Calculated properties

Ba$_2$SrSnTe$_4$ in Amm2
functional: GGA-PBEsol
energy of mixing from Ba3SnTe4 and Sr3SnTe4 in the Pmm2 structure: 10.68 meV/atom

ordered Ba$_{1.5}$Sr$_{1.5}$SnTe$_4$ in Pm
functional: GGA-PBEsol
energy of mixing from Ba3SnTe4 and Sr3SnTe4 in the Pmm2 structure: 14.52 meV/atom